RPBE run on aluminum titanium nitride (AlTi₇N₈) (Fm-3m, No. 225), (100) surface plane finished: DFT (RPBE) adsorption energy for H* = -0.10 eV
RPBE run on manganese cobalt arsenide (Mn₃Co₂As₅) (P6₃/mmc, No. 194), (11-20) surface plane, slab: large finished: DFT (RPBE) adsorption energy for H* = -0.16 eV, DFT (RPBE) adsorption energy for S* = -0.76 eV, RPBE adsorption energy of H relative to that of S = 0.59 eV
RPBE run on (112) As₂CuSb surface (I-42d, No. 122) (remark: relaxed again to a volume 12% larger than its try's) finished: DFT (RPBE) adsorption energy for H* = -0.42 eV
RPBE run on KNi10Ge5 (P4/m), (001) surface finished: DFT (RPBE) adsorption energy for H* = -0.07 eV
RPBE run on Pt₁₀Au₃Zn₃ intermetallic (P4/mmm, No. 123), (001) surface plane finished: DFT (RPBE) adsorption energy for H* = 0.07 eV, DFT (RPBE) adsorption energy for S* = -0.21 eV, RPBE adsorption energy of H relative to that of S = 0.28 eV
RPBE run on Ni₈Ir₁₅Au₄ intermetallic (C2/m, No. 12), (001) surface plane, slab: large finished: DFT (RPBE) adsorption energy for H* = 0.17 eV, DFT (RPBE) adsorption energy for O* = 2.08 eV, RPBE adsorption energy of H relative to that of O = -1.91 eV
RPBE run on lithium samarium silicide (LiSmSi) (Pnma, No. 62) finished: DFT (RPBE) adsorption energy for H* = -1.00 eV, E_ads of CO (RPBE) = -1.10 eV, RPBE-calculated ΔE_ads(H) − ΔE_ads(CO) = 0.10 eV
RPBE run on lanthanum selenide (La₅Se₇) (C2/m, No. 12), (001) surface plane finished: DFT (RPBE) adsorption energy for H* = -0.04 eV, DFT (RPBE) adsorption energy for N* = 0.08 eV, RPBE adsorption energy of H relative to that of N = -0.12 eV